First-principles data

We ran HSE06 on GePb8C (R3m) and found that its theoretical bandgap energy is 0.00 eV. When HfSeH2 (R3m) (-1.5% biaxial strain in the (0001) plane) is calculated with r2SCAN, the theoretical bandgap energy is 0.71 eV. We ran HSEsol on CrAu5 (Cmmm) (-1.5% biaxial strain in the (001) plane) and found that its theoretical bandgap energy is 0.00 eV. When BaAg2SiSe4 (I-42m) is measured, the band gap is 1.83 eV (tetragonal). When BaAg2SiSe4 (I-42m) is calculated with MS-B86bl, the theoretical bandgap energy is 0.54 eV. When calcite-type cadmium carbonate (at 3 GPa) is calculated with r2SCAN, the theoretical bandgap energy is 3.57 eV. When Y2InO (R-3m) is calculated with SG4, the theoretical bandgap energy is 0.00 eV. When V2PtSi2 (Immm) is calculated with HSE06, the theoretical bandgap energy is 0.00 eV. When aluminum arsenate (I-4) (+1% biaxial strain in the (001) plane) is calculated with MS-PBEl, the theoretical bandgap energy is 4.82 eV. When Ga5AlSb6 (C222) is calculated with vdW-DF3-opt1, the theoretical bandgap energy is 0.00 eV. When ZnSnF6 (R-3) (+3% biaxial strain in the (0001) plane) is calculated with HSE06, the theoretical bandgap energy is 6.32 eV. When C2HgN2 (I-42d) (at 1 GPa) is calculated with LDA, the theoretical bandgap energy is 3.86 eV. When ZnSnSbP (Cc) is calculated with N12, the theoretical bandgap energy is 0.29 eV. When Mg2Pd3Sb (P-3m1) (+2.4% biaxial strain in the (0001) plane, other dimensions held) is calculated with OFR2, the theoretical bandgap energy is 0.00 eV. As measured, unstrained TiO2 (phase not stated) has a band gap of 3.2 eV. We ran DD-RSH-CAM on ramsdellite titanium dioxide (+2.4% biaxial strain in the (100) plane) and found that its theoretical bandgap energy is 5.14 eV. When ZrMo3Ge2 (I4mm) is calculated with MVS, the theoretical bandgap energy is 0.00 eV. When GeSiC2 (R3m) is calculated with PBEsol, the theoretical bandgap energy is 0.23 eV.